Formula & System & Method & Remark & Isotropic ¹⁷O hyperfine coupling a [MHz] & Axial ¹⁷O hyperfine coupling b (A∥ = a + 2b) [MHz] \\
\hline
monoclinic hafnium dioxide & Mg atom occupying a Hf lattice site next to a C atom occupying an O lattice site, charge 0, spin 1, on the O site with 3 Hf at a mean 2.08 Å, about C1 symmetry, nucleus: O with 3 Hf at 2.13 to 2.18 Å and 1 Mg at 2.29 Å, 2.68 Å from the atom with the most spin & r²SCAN on HSE06 geometries & the ground state is unsure; in a test radical the isotropic part was over 25% off the all-electron value & -12.6 & -2.85 \\